Calculated properties

According to r²SCAN+rVV10, the reaction OH(surface) + 1/2 Cl2(g) → Cl(surface) + 1/2 O2(g) + 1/2 H2(g) on α-quartz SiO2(10-10) with 7.6 vicinal silanols per nm², after replacing 2.3 OH per nm² by Cl (1.31 nm² cell) (remark: not checked against measurements) has a mean energy of reaction for building up this coverage from zero of 1.98 eV.

According to ωB97M-V//ωB97X-D3(BJ), the gas-phase dissociation ScPhCl2⁻ (rearranged) → ScPhCl⁻ (rearranged) + Cl (remark: not checked against measurements; spin-contaminated) has an energy change on dissociation at 0 K of 5.72 eV.

According to PBEsol, a Cu cluster with 3 atoms on θ-TaN(0001), the next N sites being fully occupied by NH (most stable flat-lying geometry) (remark: an idealized termination) has a nearest-neighbour distance to surface N of 1.93 Å, a cluster charge by Bader (QTAIM) partitioning of 1.27 e and a metal–support adhesion energy of the whole cluster, with the free cluster held in its adsorbed shape (positive if bound) of 2.23 eV.

At the r2SCAN level, cubic vanadium metal (V) [Im-3m, #229] (tensile loading in the [111] direction, uniaxial stress state) (remark: past the first instability in r2SCAN) shows a lateral strain ε_lat normal to the plane containing the load axis and [1-10] at 27.5% longitudinal tensile strain of -7.7 %, a lateral strain ε_lat normal to the plane containing the load axis and [1-10] at 30% longitudinal tensile strain of -8.1 %, a lateral strain ε_lat normal to the plane containing the load axis and [1-10] at 32.5% longitudinal tensile strain of -8.5 %, a lateral strain ε_lat normal to the plane containing the load axis and [1-10] at 35% longitudinal tensile strain of -8.9 %, a lateral strain ε_lat normal to the plane containing the load axis and [1-10] at 37.5% longitudinal tensile strain of -9.4 % and a lateral strain ε_lat normal to the plane containing the load axis and [1-10] at 40% longitudinal tensile strain of -9.8 %.

According to harmonic transition-state theory on RPBE//rev-vdW-DF2, CH2N* dissociation to HCN* + H* on the Ru/Si termination of CsCl-type RuSi(110), Si-precovered at 14.4 nm⁻² (periodic surface cell of 0.97 square nanometres) (remark: the surface itself rearranges) has a log10 of the reverse rate coefficient in s⁻¹ per surface site at 300 °C, for unit coverages of the reacting species of 3.6.

According to HSE06, the vacancy–Zn complex (VO–ZnAl) in α-aluminum(III) oxide (charge +2, spin 1/2, about C1 symmetry, nucleus: Al with 6 O at 1.84 to 2.00 Å, 1.87 Å from the atom with the most spin) (remark: the isotropic part lacks core polarization) has a principal ²⁷Al hyperfine coupling of smallest magnitude of -10.9 MHz, an intermediate-magnitude principal component of A(²⁷Al) of -10.9 MHz and a largest-magnitude principal value of the ²⁷Al hyperfine tensor of -12.2 MHz.

At the r2SCAN level, interstitial fluorine in the asymmetric Σ75 52.2° grain boundary (3 -4 0)/(2 -11 10) of body-centred cubic molybdenum (site no. 92 of 129 in order of increasing energy from a machine-learning potential, 0.67 solutes per nm²) (remark: not checked against measurements) shows a segregation energy relative to the most stable bulk Mo site (negative = bound) of -0.89 eV.

At the G0W0@ωB97X-D3(BJ)//ωB97X-D3(BJ) level, gaseous P(iPr)Cl2 (name: dichloro(isopropyl)phosphine) (remark: not checked against measurements) shows a binding energy of the occupied level numbered 13 from the HOMO, degenerate sets counted once of 20.7 eV, a binding energy of the occupied level numbered 14 from the HOMO, degenerate sets counted once of 22.8 eV, a binding energy of the occupied level numbered 15 from the HOMO, degenerate sets counted once of 25.0 eV, a binding energy of the occupied level numbered 16 from the HOMO, degenerate sets counted once of 25.2 eV and a binding energy of the occupied level numbered 17 from the HOMO, degenerate sets counted once of 26.7 eV.

According to DD-PBE0 on HSE06 geometries, the H–vacancy complex (H_i–V_Ge) in germanium (Ge) (at the measured lattice, charge 0, spin 1/2, about Cs symmetry, nucleus: Ge with 3 Ge at 2.46 to 2.48 Å and 1 H at 2.75 Å, with the most spin) (remark: probably depends on the cell's size; sensitive to the k-mesh; rough, as it's sensitive to the k-mesh; the isotropic part lacks core polarization) has an a_iso(⁷³Ge) of -133 MHz and a ⁷³Ge dipolar hyperfine constant T (A∥ = a_iso + 2T) of -11.6 MHz.

According to HSE06 on r²SCAN geometries, an O atom (bonded to 3 Ga; 2.91 Å from the defect) at an O vacancy (charge +2; the missing O was bonded to 3 Ga; nearest metals Ga at 2.2 Å, Ga at 2.3 Å, Ga at 2.4 Å, Ga at 2.9 Å and Ga at 3.3 Å) in amorphous ternary oxide containing gallium and zinc in a mole ratio of 5 to 1 (remark: such values missed their lab check; a learned potential made the glass) has a NQCC C_Q for ¹⁷O of 6.60 MHz.

At the r²SCAN on an unrelaxed geometry taken from a crystal level, gaseous Mn(C17H29)(C13H23) (C17H29 has SMILES CC(C)(C)c1cc(C(C)(C)C)[c-](C(C)(C)C)c1, C13H23 has SMILES C=C(C=C([CH2-])C(C)(C)C)C(C)(C)C) (from the crystal with space group P21/c, 4 formula units per primitive cell) shows an energy of the S = 3/2 state relative to the S = 5/2 state of 111 kJ mol⁻¹ and an energy of the S = 1/2 state relative to the S = 5/2 state of 184 kJ mol⁻¹.

At the LDA on r²SCAN+rVV10 geometries level, a wurtzite-phase Al0.86Sc0.14N (0001) layer between two grounded N-terminated VN (111) contacts (monodomain ordered-alloy ferroelectric (zigzag minority-cation chains) 8 cation layers thick, B1 VN constrained to its in-plane lattice, abrupt interfaces) (remark: the same calculation in HSE06 missed its lab check; an electrode reconstructed) shows an electron Schottky barrier height with polarization pointing away from the interface of 2.36 eV, an n-type SBH (polarization into the interface) of 2.50 eV, a hole SBH at the interface on the tail side of the polarization vector of 0.98 eV and a hole Schottky barrier height with polarization pointing toward the interface of 0.84 eV.

According to HSE06, an O vacancy with added NH near the interface of orthorhombic HfO2(100) on amorphous SiO2 (d = 0.3 Å from interface 1, in the o-HfO2 region) (remark: one site in one model; the passivant doesn't stay bonded at the defect; its depth differs with its charge) has a net spin moment of the cell at charge +4 of 0.00 μB.

According to PBEsol on r²SCAN geometries, Zr migration by the vacancy mechanism in Ti2N [P42/mnm] (on Ti's site, paired with a vacancy of Ti, rich limits set by the pure elements or spontaneous vacancies, ignoring other compounds) (remark: the same calculation in r2SCAN missed its lab check; diffusion in real samples may be far faster) has a Ti-rich activation energy for diffusion via equilibrium vacancies of 6.30 eV and a N-rich activation energy for diffusion via equilibrium vacancies of 4.10 eV.

At the RPBE//rev-vdW-DF2 level, adsorbed CH3OH → adsorbed CH3O + adsorbed H on Rh(111) bearing 2.5 Me-amd ligands per nm² (1.57 nm² cell, Me-amd: N,N'-dimethylacetamidinate) shows an activation energy from the adsorbed reactant of 1.19 eV and a reverse reaction barrier with respect to separately adsorbed products of 0.77 eV.

According to r²SCAN+rVV10, the reaction Zr(OH)* + F* + H2O(g) → Zr(OH)2* + HF(g) at a top Zr atom (originally bonded to 6 F; already out on the surface, 6.4 Å from its lattice site) on fluorinated monoclinic ZrO2(-111), with 18.0 F per nm² (in a rebuilt form of the surface, 1.33 nm² cell) (remark: not checked against measurements; a state may be metastable; includes a rearrangement of the surface; the surface has many rebuilt forms, and lower ones may exist; the surface is metastable, as it has a lower form) has an energy change on ligand uptake of 0.09 eV.

According to r²SCAN+rVV10 on rev-vdW-DF2 geometries, an ordered monolayer of the carboxylic acid C7H6O2 (R-COOH → RCOO* + ½ H2, R = phenyl) on pristine Al(111) (remark: this kind of calculation missed its lab check) has a surface density that minimises the energy per adsorbed molecule (3.63, 4.15 and 4.84 compared) of 4.84 molecules/nm².

At the RPBE//rev-vdW-DF2 level, the elementary step SiH3N(CH3)2* → SiH2N(CH3)2* + H* on δ-phase Ni2Si(100) in the b < a < c axis setting (Ni termination) with Si pre-adsorbed at 13.4 per nm² (periodic surface cell of 1.05 square nanometres) (remark: the surface itself rearranges) shows a transition-state energy referenced to the vapour-phase reactant of 0.65 eV.

At the r2SCAN level, the metal atom (of those within 4 Å) whose 1s level changes most at an O vacancy (charge +2) in a-In–Ga–Zn–O with cation ratio In:Ga:Zn = 2:1:1 (remark: such values missed their lab check; a learned potential made the glass; most sites include a lasting rearrangement of the glass) shows a ⁷¹Ga nuclear quadrupole coupling constant C_Q (mean absolute value, 5 sites with Ga in that position) of 25.6 MHz, an absolute ⁷¹Ga C_Q (lowest of 5 sites where that metal is Ga) of 12.1 MHz, a max abs(C_Q) of ⁷¹Ga for 5 sites with Ga as that atom of 39.6 MHz and a 1σ variability of the ⁷¹Ga QCC magnitude (C_Q) among 5 Ga sites of 12.5 MHz.

According to DD-PBE0 on HSE06 geometries, an interstitial Mo atom (Mo_i) in gallium mononitride (GaN) (charge +2, spin 1, about Cs symmetry, nucleus: Ga with 4 N at 1.83 to 2.06 Å and 1 Mo at 2.43 Å, 2.43 Å from the atom with the most spin, mean of 2 alike) (remark: the isotropic part lacks core polarization) has an A_iso(⁶⁹Ga) of -26.9 MHz and a dipolar hyperfine coupling T(⁶⁹Ga) (A∥ = A_iso + 2T) of 4.42 MHz.

According to r²SCAN-D4//ωB97X-D3(BJ), gas-phase ligand exchange between Ru(CH3)2Cl2 and Al(CH3)3 to form Ru(CH3)3Cl and Al(CH3)2Cl (remark: not checked against measurements) has a molar reaction enthalpy ΔrH at T = 298 K of -74.8 kJ mol⁻¹.

According to rev-vdW-DF2, the reaction CH3CH(CH3)NC(CH2)NC(CH2)CH3* → CH3C(CH2)NC(CH2)NC(CH3)CH3* + H* on Al/Cu-terminated η2-CuAl(001) (axes b < c < a) (remark: not checked against measurements) has a ΔrE for separately adsorbed species of 0.53 eV.

At the ωB97M-V/SMD//B3LYP-D4 level, the Si–O bond-breaking reaction of H3PO4 with the zirconium silicate cluster SiF3-OZr(OH)3 in water (3 additional explicit H₂O, etchant at 1 mol L⁻¹, associative reaction path) (remark: this method missed its lab check; no saddle was found, so a constrained structure stands in for it; includes the metal's uptake of water; the metal may hold too few waters; forms with a further bridge, which can be much lower, were left out) shows a Gibbs energy ΔG of the Si–O bond-breaking transition state TS3 at 25 °C referenced to infinitely separated reactants of -1.4 kJ mol⁻¹.

At the HSE06 level, Sc on Bi's site in rhombohedral Bi2Se3 [R-3m] shows a minimum Sc–Se interatomic distance in charge state 0 of 2.72 Å and a distance of the Sc atom from the lattice site, charge 0 of 0.22 Å.